Crystal, Case, Theory, Remark, Result
bare monoclinic ZrO2(-111), "reaction InMe3 → InMe2* + Me* (dissociative adsorption), 1.33 nm² surface cell", RPBE//r²SCAN+rVV10, not checked against measurements, adsorption energy prior to reaction (negative values indicate binding) 0.00 eV; energy change on forming the product from the separated reactants 0.17 eV; E_product − E_separated reactants at the lowest-energy site found 0.46 eV
"hydroxylated monoclinic-phase HfO2(-111) slab with 2.3 on-top OH, 2.3 bridging OH and 2.3 H2O per nm²", "reaction O-H* + Ti(OiPr)4 → O-Ti(OiPr)3* + iPrOH (first ligand exchange), surface cell area 1.31 nm²", r²SCAN+rVV10, not checked against measurements, "adsorption energy prior to reaction, negative for binding -2.37 eV; energy change on going from the separated reactants to the separated products -1.90 eV; reaction energy from separated reactants to separated products, best site found -2.28 eV; energy of the adsorbed products relative to the separated reactants, before desorption -1.89 eV"
α-cristobalite SiO2(101) with 4.9 Q3 silanols (single Si-OH) per nm², "reaction O-SbCl2* + Sb(SiMe3)3 → O-SbCl(Sb(SiMe3)2)* + SiMe3Cl (ligand swap with a co-reactant; following O-H* + SbCl3 → O-SbCl2* + HCl; the grafted Sb is bonded to one O of the surface), surface cell area 1.63 nm²", rev-vdW-DF2//r²SCAN+rVV10, not checked against measurements, "adsorption energy prior to reaction, negative for binding -0.96 eV; energy change on going from the separated reactants to the separated products -0.92 eV; energy of the adsorbed products relative to the separated reactants, before desorption -1.55 eV; desorption energy of the gaseous product 0.63 eV"
H-terminated Si(001)-(2×1), "reaction GeH3SiH3(g) + H* → GeH3* + SiH4(g) (exchange with a surface group; the molecule's Ge atom gives one of its own H atoms to the leaving group, and takes the surface's) at a surface Si atom, 2.36 nm² surface cell", rev-vdW-DF2//r²SCAN+rVV10, not checked against measurements, "adsorption energy prior to reaction (negative values indicate binding) -0.38 eV; final-state energy with the by-product desorbed, referenced to the isolated reactants -0.32 eV; reaction energy ΔE_r before product desorption, referenced to the separated reactants -0.48 eV; desorption energy of the gas-phase product 0.17 eV"
"fluorinated wurtzite ZnO(10-10), with 11.9 F per nm²", "ligand transfer F* + CF3COOH → CF3COO* + HF, which hands CF3COO to a top Zn atom (originally bonded to 4 F and 1 O), 1.34 nm² cell", ωB97M-V//r²SCAN+rVV10, "not checked against measurements; the surface is metastable, as it has a lower form", "pre-reaction adsorption energy, negative for a bound state -0.99 eV; ΔE from separated reactants to adsorbed products, prior to desorption -0.56 eV; overall reaction energy for the lowest-energy surface structure found, separated reactants to separated products -0.30 eV"
otherwise H-terminated diamond (111) surface, "reaction B(CH3)3(g) → B(CH3)2* + CH3* (dissociative adsorption) at two neighbouring top atoms (bare C and bare C), surface cell area 0.88 nm²", rev-vdW-DF2//r²SCAN+rVV10, not checked against measurements; a structure isn't fully relaxed; its electronic state is in doubt, "adsorption energy prior to reaction, negative for binding -0.74 eV; E_rxn (product vs. separated reactants) -2.46 eV"
"amorphous Si2N2O with 1.7 NH2, 3.4 OH and 3.4 NH per nm²", "etch step (*O)2Si(OH)2 + H2O(g) → (*O)Si(OH)3 + *OH (H2O breaking the Si-O back bond, with a neighbouring group of the surface as the proton's relay; once the site has reacted with 1 H2O), at the Si that starts bonded to O at 1.60, O at 1.63, O at 1.63 and O at 1.63 Å, whose 1.63 Å bond breaks, 1.18 nm² cell", RPBE//r²SCAN+rVV10, "not checked against measurements; one patch of a glass that a learned potential made; one site of one small amorphous model; the surface is metastable, as it has a lower form", pre-reaction adsorption energy (negative = favorable) -0.43 eV; energy change on forming the product from the separated reactants at the most favourable site identified -1.12 eV
Si3N4(0001) (beta phase) with surface concentrations of 6.0 × 10¹⁴ F/cm² and 6.0 × 10¹⁴ NH/cm², "etch step (*N)2(*NH)SiF + Cl(g) → (*N)2SiClF + *NH• (Cl• breaking the Si-N back bond (to *NH), from the Si side), surface unit cell of 1.50 nm²", rev-vdW-DF2//r²SCAN+rVV10, "not checked against measurements; the gas has taken charge in one state, which semilocal DFT tends to put too low; without the halogen atom's spin-orbit coupling", "pre-reaction adsorption energy, negative for a bound state -0.69 eV"